PW91 gives the (110) surface plane of zinc-blende CoN (slab thickness = 4.5 Å) (remark: doubtful: it includes the strain energy of another functional's geometry) a surface energy of 1.19 J/m². GGA-PBE predicts that the (010) surface plane of Bi3SbSeTe5 (space group Cm) (slab thickness = 8.6 Å) has a surface energy of 0.26 J/m².